Calculated properties

formula & system & theory & remark & initial-state Ga 1s binding energy relative to the average for gallium in the defect-free film [eV] & initial-state contribution to the Ga 1s binding energy shift, referenced to the same atom with no defect present [eV] \\
\hline
Ga-Zn-O in the amorphous phase (Ga:Zn at. ratio 2:1) & Ga atom (bonded to 5 O; to 4 O without the defect; 3.38 Å from the defect) at an O vacancy (charge +2; the missing O was bonded to 2 Ga and 1 Zn; nearest metals Ga at 1.9 Å, Ga at 2.2 Å, Zn at 2.5 Å, Ga at 3.4 Å and Ga at 3.5 Å) & DFT (r2SCAN) & not checked against measurements; a learned potential made the glass; without the cell's charged background, about 0.2 eV higher per unit of positive charge; with the core hole its sign may differ & 0.93 & 0.63 \\
Ga-Zn-O in the amorphous phase (Ga:Zn at. ratio 5:1) & Ga atom (bonded to 5 O; 3.66 Å from the defect) at an O vacancy holding two H (charge +2; as one H on metal and a hydroxyl; the missing O was bonded to 3 Ga; nearest metals Ga at 1.8 Å, Ga at 2.0 Å, Ga at 2.2 Å, Ga at 3.1 Å and Zn at 3.6 Å) & DFT (r2SCAN) & not checked against measurements; a learned potential made the glass; without the cell's charged background, about 0.2 eV higher per unit of positive charge; with the core hole its sign may differ & 0.41 & 0.09 \\